Computed values

formula  symmetry  functional  remark  net spin moment [Bohr magnetons per atom]
tetragonal ZrWS5  No. 85  r²SCAN+rVV10  -  0.00
monoclinic SrBiCoSbO6  No. 7  r²SCAN+U  -  0.00
monoclinic Rb2PdCr2Te4  No. 6  r²SCAN+rVV10  the magnetic order is undecided  0.68
BiTeF  P3m1  r²SCAN  -  0.00
orthorhombic Sc5Ge2  No. 62  r²SCAN  the magnetic order is undecided  0.00
tetragonal ZrNbAl  No. 129  r²SCAN  -  0.00
tetragonal Fe4Ge3  No. 115  r²SCAN  the magnetic order is undecided  1.51
orthorhombic Ca3AlSb3  No. 62  r²SCAN  -  0.00
rhombohedral platinum diarsenide (PtAs2)  No. 166  r²SCAN+rVV10  -  0.00
monoclinic VPd5  No. 12  r²SCAN  -  0.29
tetragonal Ni4FeO5  No. 87  r²SCAN+U  -  0.00
chalcopyrite copper gallium diselenide  No. 122  r²SCAN  -  0.00
CrSnSeO4  P1  r²SCAN+U+rVV10  -  0.08
orthorhombic Zr4TaB2  No. 36  r²SCAN  -  0.00
triclinic BaGa3SbO5  No. 1  r²SCAN  -  0.00
orthorhombic Sr2WO4S  No. 33  r²SCAN  -  0.00
orthorhombic Sr3Y2Si3  No. 42  r²SCAN  -  0.00
tetragonal Ba2PF  No. 129  r²SCAN  -  0.00
orthorhombic sodium tetrachloroberyllate (Na2BeCl4)  No. 62  r²SCAN0  -  0.00
orthorhombic NbReCo  No. 74  r²SCAN  -  0.00
Zr3CO4  R-3m  r²SCAN+rVV10  -  0.00
α-molybdenum monoboride  -  r²SCAN  -  0.00
trigonal Ba2MgIrO6  No. 164  r²SCAN  the magnetic order is undecided  0.00
Sr2Y2Se5  C2/m  r²SCAN  -  0.00
monoclinic TlFeO2  No. 4  r²SCAN+rVV10  -  0.00
hexagonal Co3ZrO5  No. 186  r²SCAN+U  the magnetic order is undecided  0.00
monoclinic VSi  No. 11  r²SCAN  -  0.00
monoclinic SnTeSe  No. 11  rev-vdW-DF2  -  0.00
cubic AgHg4SbTe3  No. 215  r²SCAN+rVV10  -  0.00
V2CrNi  P42/mmc  r²SCAN  -  0.00
Hf2TiN4  Pnma  r²SCAN  -  0.00
tetragonal TcBO4  No. 141  r²SCAN  -  0.00